DFT results

We ran r²SCAN with spin–orbit coupling on TlAuSe in Pmma and found that its energy separation of the spin-split valence bands is 0.00 meV, its spin-splitting coefficient α_VB is 0.00 eV Å, its CB spin splitting is 0.00 meV and its spin-splitting parameter α of the conduction band is 0.00 eV Å.
When Ba6Ni25S27 in Pm-3m is calculated with DFT (r2SCAN), the magnetic moment is 0.01 μB/atom.
When ScRh3Al2 in P4/mmm is calculated with DFT (r2SCAN), the occupation n_3d per Sc atom is 1.8, the E_F-referenced center of mass of the occupied Sc 3d partial DOS is -3.01 eV, the occupation n_4d per Rh atom is 8.5, the E_F-referenced center of mass of the occupied Rh 4d partial DOS is -3.28 eV, the occupation n_3p per Al atom is 2.1 and the E_F-referenced center of mass of the occupied Al 3p partial DOS is -4.41 eV.
When LaClF2 in Cmcm is calculated with DFT (r2SCAN), the energy above the convex hull is 4 meV per atom, the cohesion energy is 5.68 eV atom⁻¹ and the volumetric mass density is 4.73 g/cm3.